Calculated properties

β-Si<sub>3</sub>N<sub>4</sub>, B-H pair (B<sub>Si</sub>–H<sub>i</sub>), net spin 1 μB at charge -1 and 0 μB at charge -2, in a metastable form at charge -1 by HSE06 hybrid DFT (remark: it has rearranged away from the named sites; one charge is never the lowest (negative U); the pair isn't bound at some charges; such values missed their lab check) => relaxation energy (charge -1, from the geometry of charge -2) 0.85 eV, Huang Rhys factor (charge -1, from the geometry of charge -2) 10, effective phonon energy (charge -1, along the -1/-2 configuration coordinate) 73 meV, relaxation energy (charge -2, from the geometry of charge -1) 0.95 eV, Huang Rhys factor (charge -2, from the geometry of charge -1) 11, effective phonon energy (charge -2, along the -1/-2 configuration coordinate) 82 meV